With r2SCAN+rVV10, we obtain for a 2-atom Au cluster on monolayer 1T-PtSe2 (lowest heaped or upright form) a shortest Au-Au distance within the cluster of 2.48 Å, a shortest distance to a surface Se atom of 2.39 Å, a net Bader charge on the cluster of -0.19 e, a net Hirshfeld spin moment on the cluster of 0.0 μB and an adhesion energy against the free cluster frozen in this shape (positive if bound) of 1.56 eV.